{"formula": "NiAl", "sg": "Pmmn", "xc": "LDA (VWN)", "remark": "doubtful: it includes the strain energy of another functional's geometry", "energy relative to the CsCl-type phase [meV atom⁻¹]": 69.72}
{"formula": "L10 PdCu", "xc": "LDA", "energy relative to the CsCl-type phase [meV atom⁻¹]": 1.16}